Simulation summary

trigonal ZrS2 (0001) on hexagonal YCuO2 (11-20) by r²SCAN+rVV10 with HSE06 band edges => valence band offset (film relative to the substrate) -0.578 eV, conduction band offset (film relative to the substrate) -2.83 eV
trigonal MgBr2 (0001) on tetragonal CuGaSe2 (101) by r²SCAN+rVV10 with HSE06 band edges => valence band offset (film relative to the substrate) -2.42 eV, conduction band offset (film relative to the substrate) 1.68 eV